First-principles data

r2SCAN run on ZrWSi2 (Pmc2_1) finished: mean atomic volume = 15.7 Å³/atom
PET-OMat-S (machine-learned potential) run on Mn3Au3O8 (R32) finished: mean atomic volume = 13.3 Å³/atom